Computed values

crystal & case & functional & remark & result \\
\hline
gaseous GeMe(SiH3) & name: methyl(silyl)germanium & B2GP-PLYP-D3(BJ)//ωB97X-D3(BJ) & not checked against measurements & vertical ionization energy 8.18 eV; IE_ad 7.62 eV; E(neutral) − E(anion) with both at the neutral equilibrium geometry 1.10 eV; adiabatic electron affinity Eea 1.26 eV; negative-ion vertical detachment energy 1.35 eV \\
gaseous nPr & name: propyl radical & PBE0-D3(BJ)//ωB97X-D3(BJ) & not checked against measurements & vertical ionization energy 8.41 eV; adiabatic IP (cation undergoes rearrangement) 7.20 eV \\
gaseous TiFCl2 & name: dichlorofluorotitanium & r²SCAN-D4//ωB97X-D3(BJ) & - & vertical ionization energy 9.04 eV \\
gaseous CoF2(NH2) & name: amidodifluorocobalt & r²SCAN-D4//ωB97X-D3(BJ) & not checked against measurements & vertical ionization energy 10.13 eV; E(neutral) − E(anion) with both at the neutral equilibrium geometry 1.88 eV \\
gaseous Fe(C2H4)(CO)4 & name: tetracarbonyl(ethylene)iron & r²SCAN-D4//ωB97X-D3(BJ) & not checked against measurements; the double hybrid and the other functionals disagree & vertical ionization energy 8.49 eV; IE_ad 7.86 eV; AEA (anion consists of loosely bound fragments) 1.33 eV \\
gaseous InCl(OMe) & name: chloro(methoxo)indium & CCSD(T)//ωB97X-D3(BJ) & not checked against measurements & vertical ionization energy 8.60 eV; IE_ad 7.77 eV; E(neutral) − E(anion) with both at the neutral equilibrium geometry 2.42 eV; adiabatic electron affinity Eea 3.03 eV; negative-ion vertical detachment energy 3.47 eV \\
gaseous Al(NMe2)2 & name: bis(dimethylamido)aluminium & PBE0-D3(BJ)//ωB97X-D3(BJ) & not checked against measurements & vertical ionization energy 7.20 eV; IE_ad 6.36 eV; E(neutral) − E(anion) with both at the neutral equilibrium geometry 0.68 eV; adiabatic electron affinity Eea 1.10 eV; negative-ion vertical detachment energy 1.40 eV \\
gaseous Ta(OEt)3 & name: triethoxotantalum & r²SCAN-D4//ωB97X-D3(BJ) & not checked against measurements & vertical ionization energy 5.44 eV; IE_ad 5.32 eV \\
gaseous CF3I & name: trifluoroiodomethane & CCSD(T)//ωB97X-D3(BJ) & - & vertical ionization energy 10.49 eV; IE_ad 10.21 eV \\
gaseous CH2FCH2F & name: 1,2-difluoroethane & ωB97M-V//ωB97X-D3(BJ) & - & vertical ionization energy 12.35 eV; IE_ad 11.25 eV \\
gaseous CoCl2(SMe2) & name: dichloro(dimethyl sulfide)cobalt & ωB97M-V//ωB97X-D3(BJ) & not checked against measurements & vertical ionization energy 9.34 eV; E(neutral) − E(anion) with both at the neutral equilibrium geometry 1.64 eV; adiabatic electron affinity Eea 1.76 eV; negative-ion vertical detachment energy 1.89 eV \\
gaseous IrH2Cl2 & name: dichlorodihydridoiridium & ωB97M-V//ωB97X-D3(BJ) & not checked against measurements & vertical ionization energy 9.63 eV; IE_ad 9.44 eV; E(neutral) − E(anion) with both at the neutral equilibrium geometry 2.74 eV; adiabatic electron affinity Eea 3.02 eV; negative-ion vertical detachment energy 3.19 eV \\